First-principles data

crystal & symmetry & case & functional & remark & result & experiment \\
\hline
cubic P$_{4}$O$_{10}$ (phosphorus pentoxide) & I$\bar{4}$3m & - & r2SCAN & - & theoretical density 1.95 g/cm3; energy relative to competing phases 42 meV atom⁻¹; cohesive energy 5.05 eV/atom & P4O10 (amorphous): cohesive energy 1626.8 kcal/mol (298 K, thermochemical); P4O10 (phase not stated): density 2300 kg/m³ (298 K) \\
orthorhombic Te$_{2}$SO$_{7}$ & Pmn2$_{1}$ & - & an optimally tuned hybrid with spin-orbit coupling & - & calculated band gap 5.59 eV & - \\
orthorhombic Ru$_{2}$O$_{5}$ & Pbam & - & r2SCAN & - & E$_{f}$ -0.95 eV/atom & - \\
cubic Ir$_{4}$Sc$_{3}$PaSb$_{4}$ & P$\bar{4}$3m & (111) slab & r2SCAN & - & specific surface energy 1.33 J/m2 & - \\
BaNi2HfO6 & Immm & - & r2SCAN+U & - & cell volume per atom 12.9 Å^3/atom & - \\
orthorhombic IrHfPtO$_{6}$ & Pmn2$_{1}$ & - & r2SCAN & the magnetic order is undecided & net spin moment 0.02 μ_B/atom & - \\
trigonal Co$_{3}$NiS$_{4}$ & P$\bar{3}$m1 & - & r2SCAN+rVV10 & - & theoretical density 5.71 g/cm3; cohesive energy 4.43 eV/atom; N(E$_{F}$) 0.385 per eV per atom & - \\
triclinic LuMnO$_{5}$B & P$\bar{1}$ & - & r2SCAN+U & - & theoretical density 6.34 g/cm3 & - \\
monoclinic TcCCl$_{7}$ & Cc & - & r2SCAN+rVV10 & - & cell volume per atom 24.1 Å^3/atom & - \\
trigonal NiFe$_{7}$Ta$_{3}$Sc & P3m1 & - & r2SCAN & - & G 87 GPa; elastic modulus 223 GPa & - \\
rhombohedral Pb$_{2}$In$_{2}$BaSb$_{2}$ & R$\bar{3}$m & (01$\bar{1}$8) slab & r2SCAN & - & electron work function 3.42 eV & - \\
orthorhombic Ni$_{3}$BiO$_{6}$ & Pnma & - & r2SCAN+U+rVV10 & - & E$_{f}$ -1.03 eV/atom & - \\
monoclinic CrMn$_{2}$S$_{3}$ & C2/c & - & HSE06 & - & calculated min. direct gap 2.19 eV; theoretical density 4.10 g/cm3 & - \\
trigonal OsCr$_{2}$CsO$_{6}$ & P312 & - & r2SCAN+U & - & E$_{f}$ -1.93 eV/atom & - \\
trigonal AlSbSiO$_{6}$ & P321 & - & r2SCAN+rVV10 & - & calculated band gap 3.13 eV & - \\
CaCd11Al12As12S12 & R3m & - & r2SCAN+rVV10 & - & theoretical density 4.32 g/cm3; cohesive energy 3.59 eV/atom & - \\
triclinic NbTiMg$_{2}$O$_{5}$N & P1 & - & diffusion Monte Carlo on cohesion (with LDA's fixed nodes) & - & diffusion Monte Carlo cohesive energy 5.95 eV/atom & - \\
cubic Co$_{8}$Mn$_{4}$Ge$_{3}$P & Pm$\bar{3}$m & - & r2SCAN & - & theoretical density 8.62 g/cm3; energy relative to competing phases 24 meV atom⁻¹; cohesive energy 4.41 eV/atom; N(E$_{F}$) 0.27 per eV per atom & - \\
Li2PmTl & Fm-3m & - & r2SCAN+rVV10 & - & E$_{f}$ -0.34 eV/atom & - \\
tetragonal VTi$_{4}$N$_{4}$ & I4/m & - & r2SCAN & - & theoretical density 5.35 g/cm3; energy relative to competing phases 25 meV atom⁻¹; cohesive energy 6.45 eV/atom; N(E$_{F}$) 0.35 per eV per atom & - \\
tetragonal CuCaN & P4$_{2}$/mmc & - & r2SCAN & - & net spin moment 0.00 μ_B/atom & - \\
La2Zn3P4 & P-3m1 & - & r2SCAN+rVV10 & - & theoretical density 5.05 g/cm3; energy relative to competing phases 24 meV atom⁻¹; cohesive energy 4.05 eV/atom; N(E$_{F}$) 0.04 per eV per atom & - \\
trigonal In$_{9}$Pd$_{5}$Co & P31m & - & r2SCAN & - & cell volume per atom 19.6 Å^3/atom & - \\
Ni6CoMn8O23F & P1 & - & HSE06 & - & modulus of elasticity (HSE06) 297 GPa; HSE06 shear modulus G 117 GPa; K$_{HSE06}$ 215 GPa; E$_{max}$ 320 GPa & - \\